crystal & case & functional & remark & result \\
\hline
N-on-O substitutional defect near the amorphous HfO2/amorphous InGa3Zn2O8 heterointerface & d = 1.5 Å from interface 1 into a-InGa3Zn2O8, first shell 2 Ga / 1 Hf & hybrid DFT (HSE06) & one site in one model; a nearby site is lower; a lower state of another sort isn't counted; includes a wider rearrangement of the stack; not converged with the cell's size; an unsure charge correction; its depth differs with its charge; this method missed its lab check & effective correlation energy U (negative for negative-U behavior), charge state +4 0.06 eV; effective correlation energy U (negative for negative-U behavior), charge state +3 0.25 eV \\
V_O near the a-Al2O3/1L-MoS2 interface & interface 2, depth 4.8 Å into a-Al2O3, 3 aluminum neighbors & HSE06+D3(BJ) & one site in one model; a lower structure may be missing; this method missed its lab check & effective correlation energy U (negative for negative-U behavior), charge state +1 0.05 eV \\
interstitial germanium near the interface of a HfO2/SiO2 stack on Si0.75Ge0.25(001) strained to the Si lattice & 2.3 Å into the amorphous SiO2 from interface 4, the lower (001) face of Si0.75Ge0.25 against SiO2, bonded to 3 O at charge +2, bonded to 1 H + 1 O + 1 Si at charge 0 & HISS & one site in one model; the defect moves or rebonds away from this site; the same calculation in HSE06 missed its lab check & effective correlation energy U (negative for negative-U behavior), charge state +1 -0.62 eV \\
interstitial C near the interface of SiO2 on 4H-SiC(11-20) & 4.6 Å into the amorphous SiO2 from interface 2, bonded to 1 O + 1 Si at charge +2, bonded to 1 O + 2 Si at charge -2 & hybrid DFT (HSE06) & one site in one model; includes a wider rearrangement of the stack; not converged with the cell's size; this method missed its lab check & effective correlation energy U (negative for negative-U behavior), charge state 0 2.33 eV; effective correlation energy U (negative for negative-U behavior), charge state -1 1.02 eV \\
H interstitial near SiO2 on both polar faces of Al0.25Ga0.75N & 0.0 Å into the amorphous SiO2 from interface 2, the N face, (000-1), of Al0.25Ga0.75N against SiO2, bonded to 1 O at charge +1, bonded to 1 N at charge -1 & hybrid DFT (HSE06) & one site in one model; the H stays a proton, with its electrons on the stack's own atoms; its depth differs with its charge; this method missed its lab check & effective correlation energy U (negative for negative-U behavior), charge state 0 -0.19 eV \\
interstitial In atom in the vicinity of the a-Al2O3/a-InGa3Zn2O8 interface & host a-Al2O3, depth from interface 2: 4.9 Å, bonded neighbors: 5 O at q = +3, 2 O at q = +1 & DFT (r2SCAN) & one site in one model; includes a wider rearrangement of the stack; the defect moves or rebonds away from this site; the same calculation in HSE06 missed its lab check & effective correlation energy U (negative for negative-U behavior), charge state +2 -0.19 eV \\
V_O near the a-HfO2/1L-WS2 interface & interface 2, depth 4.3 Å into a-HfO2, 4 hafnium neighbors & r2SCAN+rVV10 & one site in one model; includes a wider rearrangement of the stack; not converged with the cell's size; a lower structure may be missing; the same calculation in HSE06 missed its lab check & effective correlation energy U (negative for negative-U behavior), charge state +1 -0.53 eV \\
a Ga vacancy near the interface of HfO2 on GaN(0001) & 0.9 Å into the GaN from interface 1, the Ga face, (0001), of GaN against HfO2, at a site bonded to 3 N + 1 O & HISS & one site in one model; the same calculation in HSE06 missed its lab check & effective correlation energy U (negative for negative-U behavior), charge state -2 0.43 eV \\